DFT results

- La3AgGeS7 (P63): HSE06 hybrid DFT computed minimum direct band gap 3.02 eV, computed band-gap energy (incl. SOC) 2.80 eV; vs measured: band gap = 2.5 eV (hexagonal)
- C4H4B2N20 (P-1): HSE06 hybrid DFT computed minimum direct band gap 2.96 eV, computed band-gap energy (incl. SOC) 2.92 eV
- Cs3AuIBr (P21/m): r²SCAN+rVV10 computed minimum direct band gap 0.80 eV, computed band-gap energy (incl. SOC) 0.82 eV
- OsTc2O8 (P-3m1): HSE06 hybrid DFT computed minimum direct band gap 0.57 eV, computed band-gap energy (incl. SOC) 0.51 eV, computed smallest same-k valence-to-conduction gap with SOC 0.51 eV
- CsCaTbBr6 (P-31c): HSE06 hybrid DFT (remark: 4f levels left out) computed minimum direct band gap 5.96 eV
- Na3Rh2VS6 (C2/m): HSE06 hybrid DFT computed minimum direct band gap 2.20 eV
- LaCe3O4Br4 (Amm2): HSE06 hybrid DFT computed minimum direct band gap 3.31 eV
- CsSrVF6 (Imma): HSE06 hybrid DFT computed minimum direct band gap 3.84 eV